DFT results

Calculations on Na2LiP3O9·4H2O [P-1] with r2SCAN yield a field gradient Vzz (Li) of -0.043 ×10²¹ V/m², a field gradient's asymmetry (Li) of 0.66, a quadrupole coupling size (Li) of 0.041 MHz and a highest NQR line (Li) of 0.022 MHz.
With r2SCAN, we obtain for Li₂PuPN [I4/mcm] a field gradient Vzz (N) of 1.12 ×10²¹ V/m², a field gradient's asymmetry (N) of 0.27, a quadrupole coupling size (N) of 0.554 MHz and a highest NQR line (N) of 0.452 MHz.
With r2SCAN, we obtain for Y₂Pd₅Zn₂In [P4/mbm] a field gradient Vzz (In) of 3.36 ×10²¹ V/m², a field gradient's asymmetry (In) of 0.00, a quadrupole coupling size (In) of 62.7 MHz and a highest NQR line (In) of 10.4 MHz.
With r2SCAN, we obtain for ScV4Mn5 [P4/mmm] a field gradient Vzz (Sc) of -3.33 ×10²¹ V/m², a field gradient's asymmetry (Sc) of 0.00, a quadrupole coupling size (Sc) of 17.7 MHz and a highest NQR line (Sc) of 3.79 MHz.
With r2SCAN+rVV10, we obtain for tellurium disulfide [R3̄m] a field gradient Vzz (Te) of 1.31 ×10²¹ V/m², a field gradient's asymmetry (Te) of 0.00, a field gradient Vzz (S) of -0.31 ×10²¹ V/m², a field gradient's asymmetry (S) of 0.00, a quadrupole coupling size (S) of 0.516 MHz and a highest NQR line (S) of 0.258 MHz.
Calculations on Fe₁₄CoSi [Cmmm] with r2SCAN yield a field gradient Vzz (Co) of 5.95 ×10²¹ V/m², a field gradient's asymmetry (Co) of 0.14, a quadrupole coupling size (Co) of 60.4 MHz, a highest NQR line (Co) of 12.9 MHz, a field gradient Vzz (Si) of 0.70 ×10²¹ V/m² and a field gradient's asymmetry (Si) of 0.34.
Calculations on LiSrNiF₆ [P3̄1c] with r2SCAN+U yield a field gradient Vzz (Li) of 0.00 ×10²¹ V/m², a field gradient Vzz (Sr) of -4.38 ×10²¹ V/m², a field gradient's asymmetry (Sr) of 0.00, a quadrupole coupling size (Sr) of 32.3 MHz, a highest NQR line (Sr) of 5.39 MHz and a field gradient Vzz (Ni) of 16.7 ×10²¹ V/m².
Calculations on CaCu3S3 [R-3] with r2SCAN yield a field gradient Vzz (Ca) of -0.52 ×10²¹ V/m², a field gradient's asymmetry (Ca) of 0.00, a quadrupole coupling size (Ca) of 0.512 MHz, a highest NQR line (Ca) of 0.110 MHz, a field gradient Vzz (Cu) of 1.33 ×10²¹ V/m² and a field gradient's asymmetry (Cu) of 0.36.
With r2SCAN, we obtain for Zr3NiGe2 [Pnma] a field gradient Vzz (Ni) of 1.79 ×10²¹ V/m², a field gradient's asymmetry (Ni) of 0.13, a quadrupole coupling size (Ni) of 7.02 MHz and a highest NQR line (Ni) of 3.52 MHz.
With r2SCAN, we obtain for TiNiPd₃ [C2/m] a field gradient Vzz (Ti) of 1.43 ×10²¹ V/m², a field gradient's asymmetry (Ti) of 0.93, a quadrupole coupling size (Ti) of 8.53 MHz, a highest NQR line (Ti) of 1.66 MHz, a field gradient Vzz (Ni) of 3.11 ×10²¹ V/m² and a field gradient's asymmetry (Ni) of 0.50.
With r2SCAN+rVV10, we obtain for La₄InBiO [Cmcm] a field gradient Vzz (In) of -2.38 ×10²¹ V/m², a field gradient's asymmetry (In) of 0.70, a quadrupole coupling size (In) of 44.4 MHz, a highest NQR line (In) of 7.10 MHz, a field gradient Vzz (Bi) of 10.8 ×10²¹ V/m² and a field gradient's asymmetry (Bi) of 0.86.
Calculations on luzonite Ga3AlAs4 [P-43m] with r2SCAN yield a field gradient Vzz (Ga) of 0.073 ×10²¹ V/m², a field gradient's asymmetry (Ga) of 0.00, a quadrupole coupling size (Ga) of 0.303 MHz, a highest NQR line (Ga) of 0.152 MHz, a field gradient Vzz (Al) of 0.00 ×10²¹ V/m² and a field gradient Vzz (As) of -4.94 ×10²¹ V/m².